Computed values

CdCu4O8Zn [F-43m] was studied in SevenNet-l3i5 (machine-learned potential), where its volume equals 11.2 Å³ per atom.
Within r2SCAN+rVV10, Cd incorporated on the Sc sublattice in scandium niobate (ScNbO4) [C2/m] (1/6 substitution) is found to have a net spin magnetization integrated over the cell of 1 Bohr magnetons and a maximum spin magnetic moment on a single atom of 0.562 Bohr magnetons.
Within DFT-PBEsol, Ba2LaO3RuS3 [Fmm2] (remark: doubtful: the cell and its end members may not have kept one structure) is found to have a mixing energy relative to Ba2LaRuO6 and Ba2LaRuS6 in the Fm-3m structure of 57.42 meV atom⁻¹.
AgAu8In2 [Immm] was studied in EV93, where its DOS within ~0.4 eV of E_F equals 0.318 states/eV per atom.
Al4Co3Pt [R3] was studied in DFT-PBEsol, where its K_0 equals 176 GPa.
The (10-11) surface of Ni2AgSn4 [R-3m] (10.9 Å film) was studied in r2SCAN+rVV10, where its E_vac − E_F equals 4.47 eV.
The (100) surface of Ge2Ti2V [P4/mbm] (d_slab = 9.8 Å) was studied in DFT-r2SCAN, where its DOS within ~0.2 eV of E_F equals 0.581 states/eV per atom, its electron spin polarization in an energy window around E_F equals -31.85 % and its maximum spin magnetic moment on a single atom equals 2.197 Bohr magnetons.
A neutral W antisite on the Ta site in MoTa3W4 [R3] (32-atom host supercell) was studied in DFT-HSE06, where its DOS within ~0.4 eV of E_F equals 0.593 states/eV per atom.
Sr4Ca4SiGe3 [I4mm] was studied in DFT (LDA) (remark: doubtful: it includes the strain energy of another functional's geometry), where its heat of formation equals -0.56 eV per atom.
Within DFT-PBEsol, the (101) surface of CeSbTe [P4/nmm] (d_slab = 7.8 Å) is found to have an E_vac − E_F of 4.46 eV.
Within DFT-PBEsol, a film, in (110) orientation, of AlCuMnPt (thickness ~11 Å, In replacing the outermost Al atoms) is found to have a mean nearest-neighbor separation of 2.555 Å, a thickness d from the bottommost to the topmost atom of 9.233 Å and a separation between a replacement atom and the closest atom in the rest of the thin film of 2.674 Å.
Within DFT-r2SCAN, the (100) surface of NNbO2Sr [I4cm] (d_slab = 11.1 Å) is found to have a CBM depth below vacuum of 2.93 eV.
Within DFT-PBEsol, Co substituting for Fe in MgFeIr2 [P4/mmm] (1 in 8) (remark: doubtful) is found to have a lattice constant a of 2.735 Å, a cell parameter along the c axis of 7.355 Å, an average nearest-neighbor distance at the 12-coordinate dopant site of 2.594 Å and a volume change per atom of -0.232 %.
C2Cr4La3LuSi4 [Amm2] was studied in DFT-r2SCAN, where its mean nearest-neighbour distance of Lu equals 2.318 Å.
Within DFT-r2SCAN, a neutral Sc-on-Zn antisite in ScZrZn2 [P4/mmm] (32-atom cell) (remark: doubtful: the result may have an error that comes from the set-up or the analysis) is found to have an average nearest-neighbor outward relaxation at the defect site of 0.008 Å.
The (100) surface of CdHgTe2 [Pnma] (11.6 Å film) was studied in DFT-PBEsol, where its surface formation energy equals 0.21 J m⁻².